PET-OMAD-S (machine-learned potential) gives K3TaO8 (space group I-42m) (+1.6% biaxial strain in the (001) plane) an elastic strain energy of 2.330 meV per atom and an average in-plane stress (σxx + σyy)/2 (tensile > 0) of 1.493 GPa. PET-OMAD-S (machine-learned potential) predicts that GeSi3O8 (space group P3) (-1.5% biaxial strain in the (0001) plane, other dimensions held) has an elastic strain energy of 1.575 meV per atom and an average in-plane stress (σxx + σyy)/2 (tensile > 0) of -1.071 GPa. SevenNet-0 (machine-learned potential) predicts that Ni8SiGe7 (space group Pm) ((001) in-plane biaxial strain of +2.4%) has an elastic strain energy of 5.689 meV per atom and an average in-plane stress (σxx + σyy)/2 (tensile > 0) of 2.882 GPa. PET-OMat-S (machine-learned potential) gives an atomically thin sheet of TaBiSe4 (-0.5% in-plane uniaxial strain perpendicular to the shortest lattice vector) an elastic strain energy of 0.153 meV per atom and a σ2D (uniaxial, tensile positive) of -0.228 N/m.